First-principles data

* F-terminated β-Ga2O3(010) (11.6 F/nm²), reaction Ga* + 3 F* + 2 HCl(g) → Ga vacancy + GaFCl2(g) + 2 HF(g) at a top Ga atom (originally bonded to 3 F and 2 O), 1.37 nm² slab cell: rev-vdW-DF2//r2SCAN+rVV10 (remark: r2SCAN+rVV10 missed its lab check on which materials etch; the surface is metastable, as it has a lower form) overall reaction energy per atom removed 3.21 eV
* fluorinated monoclinic HfO2(-111) surface at a F coverage of 18.3 nm⁻², reaction Hf* + 4 F* + 2 H2(g) → Hf vacancy + HfH2F2(g) + 2 HF(g) at a top Hf atom (originally bonded to already come out onto the surface, 6.3 Å from its site, and has 6 F), 1.31 nm² cell of a rebuilt version of the surface: HSE06-D3(BJ)//r2SCAN+rVV10 (remark: r2SCAN+rVV10 missed its lab check on which materials etch; the surface has many rebuilt forms, and lower ones may exist; the surface is metastable, as it has a lower form) overall reaction energy per atom removed 6.74 eV
* amorphous AlOF (a-AlOF), reaction Al* + 3 F* + 2 NH3(g) → Al vacancy + AlF3(NH3)2(g) at a top Al atom (originally bonded to 4 F and 2 O), 1.39 nm² cell of a rebuilt version of the surface: ωB97M-V//r2SCAN+rVV10 (remark: not checked against measurements; one site of one small amorphous model) overall reaction energy per atom removed 2.68 eV
* CoCl2(10-14) with one added CoCl2 unit, reaction Co* + 2 Cl* + Hacac(g) → CoCl(acac)(g) + HCl(g) at the added Co atom (originally bonded to 4 Cl), 1.49 nm² cell: rev-vdW-DF2//r2SCAN+rVV10 (remark: r2SCAN+rVV10 missed its lab check on which materials etch) overall reaction energy per atom removed 0.96 eV
* NiCl2(s) (R-3m), etch reaction NiCl2(s) + 2 HNMe2(g) → Ni(NMe2)2(g) + 2 HCl(g): HSE06-D3(BJ)//r2SCAN+rVV10 (remark: only r2SCAN+rVV10 has a lab check's verdict; its electronic state is in doubt) overall reaction energy per atom removed 4.59 eV
* (010) surface of YF3, reaction Y* + 3 F* + 3 H2(g) → Y vacancy + YH3(g) + 3 HF(g) at a top Y atom (originally bonded to 8 F), 1.66 nm² slab cell: RPBE//r2SCAN+rVV10 (remark: r2SCAN+rVV10 missed its lab check on which materials etch) overall reaction energy per atom removed 10.62 eV
* HfF4(100) with one added HfF4 unit, reaction Hf* + 4 F* + Hacac(g) → HfF3(acac)(g) + HF(g) at the added Hf atom (originally bonded to 6 F), 1.52 nm² slab cell: RPBE//r2SCAN+rVV10 (remark: r2SCAN+rVV10 missed its lab check on which materials etch) overall reaction energy per atom removed -0.07 eV
* ZrF4(s) (C2/c), etch reaction ZrF4(s) + 3 CH3OH(g) → ZrF(OCH3)3(g) + 3 HF(g): r2SCAN+rVV10 overall reaction energy per atom removed 3.95 eV
* amorphous Al2O3 with 7.2 F/nm², reaction Al* + 3 F* + 2 CH3OH(g) → Al vacancy + AlF(OCH3)2(g) + 2 HF(g) at a top Al atom (originally bonded to 2 O and 2 F), 1.11 nm² slab cell: RPBE//r2SCAN+rVV10 (remark: r2SCAN+rVV10 missed its lab check on which materials etch; one patch of a glass that a learned potential made; the surface is metastable, as it has a lower form) overall reaction energy per atom removed 2.83 eV
* (110) surface of ZnF2, reaction Zn* + 2 F* + Zn(C2H5)2(g) → Zn vacancy + 2 ZnF(C2H5)(g) at a top Zn atom (originally bonded to 5 F), 1.65 nm² slab cell: HSE06-D3(BJ)//r2SCAN+rVV10 (remark: r2SCAN+rVV10 missed its lab check on which materials etch) overall reaction energy per atom removed 3.03 eV
* amorphous HfOF2 (a-HfOF2), reaction Hf* + 4 F* + CH4(g) → Hf vacancy + HfF3(CH3)(g) + HF(g) at a top Hf atom (originally bonded to 6 F), 1.39 nm² slab cell: HSE06-D3(BJ)//r2SCAN+rVV10 (remark: r2SCAN+rVV10 missed its lab check on which materials etch; one site of one small amorphous model) overall reaction energy per atom removed 4.69 eV
* fluorinated anatase TiO2(101), with 10.3 F per nm², reaction Ti* + 4 F* + 3 SiCl4(g) → Ti vacancy + TiFCl3(g) + 3 SiFCl3(g) at a top Ti atom (originally bonded to 4 O and 2 F), 1.16 nm² cell: rev-vdW-DF2//r2SCAN+rVV10 (remark: r2SCAN+rVV10 missed its lab check on which materials etch) overall reaction energy per atom removed 2.12 eV